Calculated properties

DFT-r2SCAN predicts that Rh4SrB (P6/mmm) has an interband ε2 at 3 eV of 12 and an interband ε2 at 5 eV of 5.7.

DFT-r2SCAN gives Cu2Sr2SbAs (P-6m2) an interband ε2 at 3 eV of 11 and an interband ε2 at 5 eV of 5.2.

DFT-r2SCAN gives AgCu2SrSb2 (P-3m1) an interband ε2 at 0.5 eV of 51, an interband ε2 at 0.75 eV of 17, an interband ε2 at 1 eV of 8.4, an interband ε2 at 1.25 eV of 5.6, an interband ε2 at 1.5 eV of 8.9 and an interband ε2 at 2 eV of 8.3.

DFT-r2SCAN gives Ca5Si3 (I4/mcm) an interband ε2 at 0.5 eV of 3.7, an interband ε2 at 0.75 eV of 3.7, an interband ε2 at 1 eV of 6.7, an interband ε2 at 1.25 eV of 7.4, an interband ε2 at 1.5 eV of 9.9 and an interband ε2 at 2 eV of 13.

DFT-r2SCAN predicts that PtMoZrHf (F-43m) has an interband ε2 at 0.5 eV of 66, an interband ε2 at 0.75 eV of 62, an interband ε2 at 1 eV of 46, an interband ε2 at 1.25 eV of 42, an interband ε2 at 1.5 eV of 38 and an interband ε2 at 2 eV of 24.

DFT-r2SCAN gives TlHgMg2Li4 (P-4m2) an interband ε2 at 3 eV of 12 and an interband ε2 at 5 eV of 2.7.

r²SCAN+rVV10 predicts that PdSr2Si (R3m) has an interband ε2 at 3 eV of 3.1 and an interband ε2 at 5 eV of 3.3.

DFT-r2SCAN gives Al2Cu2PdNiZr2 (P-4m2) an interband ε2 at 0.5 eV of 13, an interband ε2 at 0.75 eV of 43, an interband ε2 at 1 eV of 38, an interband ε2 at 1.25 eV of 28, an interband ε2 at 1.5 eV of 22 and an interband ε2 at 2 eV of 12.

DFT-r2SCAN predicts that GaAl7 (Fm-3m) has an interband ε2 at 0.5 eV of 149, an interband ε2 at 0.75 eV of 99, an interband ε2 at 1 eV of 36, an interband ε2 at 1.25 eV of 21, an interband ε2 at 1.5 eV of 25 and an interband ε2 at 2 eV of 30.

DFT-r2SCAN predicts that RhLaGe3 (I4mm) has an interband ε2 at 0.5 eV of 33, an interband ε2 at 0.75 eV of 32, an interband ε2 at 1 eV of 28, an interband ε2 at 1.25 eV of 26, an interband ε2 at 1.5 eV of 36 and an interband ε2 at 2 eV of 22.

DFT-r2SCAN predicts that IrRh6Mg (Fm-3m) has an interband ε2 at 3 eV of 12 and an interband ε2 at 5 eV of 4.5.

DFT-r2SCAN predicts that Mg4La3Si4 (Immm) has an interband ε2 at 3 eV of 19 and an interband ε2 at 5 eV of 7.7.